{"compound": "wurtzite beryllium oxide", "system": "F incorporated on the O sublattice adjacent to a vacant O site, charge +1", "method": "r²SCAN", "net Bader charge of one beryllium atom located 1.2 Å from the centre of the defect [e]": 0.37, "net Bader charge of one beryllium atom located 1.9 Å from the centre of the defect [e]": 1.73, "average Bader charge of 2 Be atoms 2.1 Å from the defect center [e]": 1.65, "average Bader charge of 4 O atoms 2.3 Å from the defect center [e]": -1.73, "average Bader charge of 2 Be atoms 2.7 Å from the defect center [e]": 1.73, "net Bader charge of one beryllium atom located 2.9 Å from the centre of the defect [e]": 1.66}
{"compound": "Si (silicon)", "space_group": "Fd-3m", "system": "cleavage along a (111) plane doped with Be at Si sites, 1.95 Be per nm² or 1 per 4 primitive cells of the plane, neutral cell, cut between atomic planes 2.36 Å apart, with Be on the relaxed surface after cleaving", "method": "r²SCAN", "QTAIM atomic charge q(Be) [e]": 1.48, "closest Be-Si contact [angstrom]": 2.143, "height of beryllium relative to the outermost substrate atom [angstrom]": -0.82}
{"compound": "InN", "space_group": "P63mc", "system": "Be on In's site at the inversion domain boundary of the type IDB* on (10-10), charge -1", "method": "r²SCAN", "net atomic charge of Be from Bader analysis, site nearest the fault plane [e]": 1.74, "d_NN(Be), site closest to fault plane [angstrom]": 1.831, "Bader charge of Be far from the fault [e]": 1.74, "nearest-neighbor distance of Be far from the fault [angstrom]": 1.857}
{"compound": "Cu (copper)", "space_group": "Fm-3m", "system": "cleavage along a (111) plane doped with Be at Cu sites, 4.52 Be per nm² or 1 per 4 primitive cells of the plane, neutral cell, cut between atomic planes 2.06 Å apart, with Be on the relaxed surface after cleaving", "method": "r²SCAN", "QTAIM atomic charge q(Be) [e]": 1.07, "closest Be-Cu contact [angstrom]": 2.351, "height of beryllium relative to the outermost substrate atom [angstrom]": -0.15}